Calculated properties

Formula  Case  Method  Remark  Core-level Zn 2p3/2 binding-energy shift (relative to the substrate's own line) [eV]
fluorinated wurtzite ZnO(10-10), with 11.9 F per nm²  surface Zn atom (bonded to 2 O and 2 F, and to O of the adsorbate; 2.6 Å below the adsorbate-free surface's top heavy atom) beside reacted acetylacetone (enol) (split into C5H7O2 (on Zn) and H (on O)), coverage 0.75 per nm²  HSE06 ΔSCF on r2SCAN+rVV10 geometries  its lab check passed, but had no case like this; the surface is metastable, as it has a lower form; other products may be lower  0.69